First-principles data

In4PbTe3 (space group I4/mcm); r2SCAN meta-GGA; E_f -0.28 eV atom⁻¹
alpha-alane (AlH3), (11-20) face, film thickness 11.2 Å; DFT (PBE); slab thickness between the outermost nuclei 11.34 Å; shortest interatomic contact 1.591 Å